Simulation summary

compound & symmetry & functional & result & lab value \\
\hline
Ba$_5$Zn$_2$(BO$_3$)$_4$F$_2$ & C2/c & r2SCAN meta-GGA & crystal density 5.00 g/cm3; energy relative to competing phases -8 meV atom⁻¹; cohesion energy 5.87 eV atom⁻¹ & - \\
spinel HgAl$_2$S$_4$ & - & r2SCAN meta-GGA & crystal density 4.63 g/cm3; energy relative to competing phases 19 meV atom⁻¹; cohesion energy 3.75 eV atom⁻¹ & density = 4.68 g/cm³ (spinel, metastable high-pressure phase, X-ray density) \\
SrCa$_3$Y$_2$Hf$_8$Cu$_3$Te$_6$ & Cmmm & r2SCAN meta-GGA & crystal density 7.75 g/cm3; energy relative to competing phases 52 meV atom⁻¹; cohesion energy 4.98 eV atom⁻¹; DOS at E$_F$ 0.36 per eV per atom & - \\
Fe$_5$Si & P-3m1 & r2SCAN meta-GGA & crystal density 7.42 g/cm3; energy relative to competing phases 1 meV atom⁻¹; cohesion energy 4.82 eV atom⁻¹; DOS at E$_F$ 0.64 per eV per atom & - \\
KBaScWO$_6$ & P4$_2$/mmc & r2SCAN meta-GGA & crystal density 6.26 g/cm3; energy relative to competing phases 6 meV atom⁻¹; cohesion energy 6.18 eV atom⁻¹ & - \\
Cs2HgSnSe4 & P42/mcm & r²SCAN+rVV10 & crystal density 5.74 g/cm3; energy relative to competing phases 28 meV atom⁻¹; cohesion energy 2.96 eV atom⁻¹ & - \\
Fe2Cr3O12 & P-1 & r²SCAN+U+rVV10 & crystal density 3.42 g/cm3; energy relative to competing phases 29 meV atom⁻¹ & - \\
BaLaCuTiO$_6$ & Pma2 & r²SCAN+U & crystal density 6.55 g/cm3; energy relative to competing phases 14 meV atom⁻¹ & - \\
Ba3In2WO9 & P-3m1 & r2SCAN meta-GGA & crystal density 7.42 g/cm3; energy relative to competing phases 8 meV atom⁻¹; cohesion energy 5.57 eV atom⁻¹ & - \\
Ti$_3$W$_2$Si$_3$C & P6$_3$/mcm & r2SCAN meta-GGA & crystal density 8.27 g/cm3; energy relative to competing phases -22 meV atom⁻¹; cohesion energy 6.41 eV atom⁻¹; DOS at E$_F$ 0.55 per eV per atom & - \\
CsNaHf$_2$Ta$_{32}$Bi$_4$ & P4mm & r²SCAN+rVV10 & crystal density 14.62 g/cm3; energy relative to competing phases 59 meV atom⁻¹; cohesion energy 7.33 eV atom⁻¹; DOS at E$_F$ 1.07 per eV per atom & - \\
MgZr4Pt4Au2Pb4Sn & I-4 & r²SCAN+rVV10 & crystal density 12.03 g/cm3; energy relative to competing phases 149 meV atom⁻¹; cohesion energy 5.26 eV atom⁻¹ & - \\
Ba$_4$ZrS$_6$ & R-3c & r2SCAN meta-GGA & crystal density 4.35 g/cm3; energy relative to competing phases -21 meV atom⁻¹; cohesion energy 5.19 eV atom⁻¹ & - \\
Pb2CrO4 & P42/mbc & r2SCAN meta-GGA & crystal density 8.10 g/cm3; energy relative to competing phases 71 meV atom⁻¹; cohesion energy 4.55 eV atom⁻¹ & - \\
Ti$_5$N$_4$ & I4/m & DFT (PBEsol) & crystal density 5.30 g/cm3; energy relative to competing phases 15 meV atom⁻¹; DOS at E$_F$ 0.59 per eV per atom & - \\
Mo$_2$TcGe$_3$Si$_3$ & Pnma & r2SCAN meta-GGA & crystal density 7.43 g/cm3; energy relative to competing phases 33 meV atom⁻¹; cohesion energy 5.10 eV atom⁻¹; DOS at E$_F$ 0.19 per eV per atom & - \\
orthorhombic calcium silicon nitride & - & r2SCAN meta-GGA & crystal density 3.33 g/cm3; cohesion energy 5.51 eV atom⁻¹ & - \\
dihafnium silicide & I4/mcm & r2SCAN meta-GGA & crystal density 11.50 g/cm3; energy relative to competing phases -75 meV atom⁻¹; cohesion energy 6.59 eV atom⁻¹; DOS at E$_F$ 0.38 per eV per atom & density = 11.49 g/cm³ (Al2Cu type) \\
La8Ga16O35Se & C2/m & r²SCANh & crystal density 5.96 g/cm3 & - \\
ScPt$_2$Cd & Fm-3m & r2SCAN meta-GGA & crystal density 13.13 g/cm3; cohesion energy 5.02 eV atom⁻¹; DOS at E$_F$ 0.443 per eV per atom & - \\
In$_4$AsP$_3$ & P-43m & r²SCAN+rVV10 & crystal density 4.98 g/cm3; energy relative to competing phases 4 meV atom⁻¹; cohesion energy 3.39 eV atom⁻¹ & - \\
hexagonal yttrium indium oxide & P6$_3$cm & r2SCAN meta-GGA & crystal density 5.97 g/cm3; energy relative to competing phases 4 meV atom⁻¹; cohesion energy 5.87 eV atom⁻¹ & - \\
Ba$_2$SrLa$_2$Cu$_2$Ti$_3$O$_{15}$ & Pma2 & r²SCAN+U & crystal density 6.23 g/cm3; energy relative to competing phases 16 meV atom⁻¹; DOS at E$_F$ 0.03 per eV per atom & - \\
Ba$_3$Au$_3$C$_{16}$ & Pmm2 & r²SCAN+rVV10 & crystal density 6.17 g/cm3; energy relative to competing phases 31 meV atom⁻¹; cohesion energy 6.64 eV atom⁻¹; DOS at E$_F$ 0.25 per eV per atom & - \\